Calculated properties

With rVV10, we obtain for triclinic Se5S3 in P1 (at 6 GPa) (remark: without LO-TO splitting) a highest phonon wavenumber at q = 0 (without LO–TO splitting) of 382 cm-1.